| compound | case | method | remark | result |
|---|---|---|---|---|
| Si0.75Ge0.25/Si(001) heterojunction with Li incorporated interstitially at the interface | incorporated dose: 1.69x10^14 at/cm2 | r2SCAN meta-GGA | the alloy is an ordered stand-in | segregation energy (from the interior of Si) -0.06 eV; segregation energy (from the interior of Si0.75Ge0.25) 0.01 eV; partition energy (inside Si0.75Ge0.25 less inside Si) -0.07 eV |
| Cl_i at the PtSi(110)/Si(111) interface | incorporated dose: 1.3x10^14 at/cm2 | r2SCAN meta-GGA | another sort of site lies lower; a lone dopant may differ; an idealized interface; this method failed its lab check | segregation energy (from the interior of Si) -2.62 eV; segregation energy (from the interior of PtSi) -5.04 eV; partition energy (inside PtSi less inside Si) 2.43 eV; shift of the electron barrier (doped less clean) 0.00 eV |